Simulation summary

PBEsol on HSE06 geometries predicts that Si on Al's site next to a vacancy of N in wurtzite AlN (P63mc) (charge -1, spin 1/2, about Cs symmetry, nucleus: Al with 4 N at 1.86 to 1.90 Å, 5.24 Å from the atom with the most spin, mean of 2 alike) has a ²⁷Al quadrupolar coupling constant of -2.30 MHz and a net spin within the atom's Voronoi cell of 0.011 electrons.